Formula & Space group & System & Functional & Remark & Result \\
\hline
trigonal Ga1 O3 Sn1 & P-31m & - & vdW-DF3-opt1 & - & V/N 14.7 Å³/atom \\
rhombohedral Br6 Mn1 Sr2 & R-3 & - & r²SCAN+rVV10 & doubtful & electron band mass 6.63 m0 \\
monoclinic ordered Sc$_{0.5}$Al$_{0.25}$Ga$_{0.25}$N & Pm & under 10 GPa & PBEsol & - & electron band mass 0.61 m0 \\
tetragonal Ag1 In3 Sb3 & I4mm & under 3 GPa & PBEsol & - & V/N 23.4 Å³/atom \\